First-principles data

When a neutral C vacancy (site 1 of 2) in Zr4GaC3 [P63/mmc] (48-atom cell, from the pure elements) is calculated with DFT-PBEsol, the formation energy E_f is 1.72 eV.
When a Cl-for-S substitution (Cl_{S}) (site 3 of 3) in a sheet of indium sulfide (In2S3) (1 out of 12) is calculated with DFT (r2SCAN), the lattice parameter a is 3.979 angstrom, the b-axis length is 6.475 angstrom, the out-of-plane distance between the outermost atoms is 7.325 angstrom, the ⟨d⟩ from the doped site to its 3 NNs is 2.781 angstrom and the per-atom area change ΔA/A0 is 1.798 %.
When the (10-11) surface of SrMg2As2 [P-3m1] (16.9 Å film) is calculated with HISS, the ionization energy is 4.33 eV.
When the (11-20) surface of InAl2BAs4 [R3m] (7.9 Å film) is calculated with HSE12, the ionization energy is 5.48 eV.
When an As-for-Si substitution (As_{Si}) (next to 5 Hf, 3 Pd and 1 Si) in hafnium palladium silicide (Hf2PdSi2) [C2/m] (1 out of 12) is calculated with BEEF-vdW, the near-Fermi-level density of states (DOS, window half-width ≈ 0.4 eV) is 0.426 states/eV per atom.
When Ta5W4Mo intermetallic [P4/mmm] is calculated with PET-OMAD-S (machine-learned potential), the cell volume per atom is 16.5 Å³/atom.
We ran hybrid DFT (HSE06) on a Pt-for-Ni substitution (Pt_{Ni}) in Ru3NiAl4 intermetallic [I4/mmm] (1 out of 4) and found that its near-Fermi-level density of states (DOS, window half-width ≈ 0.4 eV) is 0.292 states/eV per atom.
When the neutral Cl vacancy (V_{Cl}) in Ba3In2O5Cl2 [I4/mmm] (24-site supercell) is calculated with DFT-PBEsol (remark: doubtful), the total magnetization of the cell is 0.252 μ_B and the maximum spin magnetic moment on a single atom is 0.010 μ_B.
We ran r2SCAN+rVV10 on Sc5CuZn4 intermetallic [P4/mmm] and found that its near-Fermi-level density of states (DOS, window half-width ≈ 0.4 eV) is 0.732 states/eV per atom.
We ran MS1 on manganese nickel telluride (MnNi3Te4) [P-43m] (remark: not the ground state) and found that its total magnetic moment per atom is 0.38 μB per atom.
We ran DFT-PBEsol on a Ru-for-Co substitution (Ru_{Co}) in A15 V3Co (1 out of 8) and found that its ΔE_sub is -0.05 eV.
We ran hybrid DFT (HSE06) on the (001) facet of zinc zirconium fluoride (Zn2ZrF8) [C2/m] (12.8 Å thick) and found that its average nearest-neighbor distance is 1.995 angstrom, its geometric slab thickness excluding atomic radii is 11.14 angstrom and its minimum distance between any two atoms is 1.916 angstrom.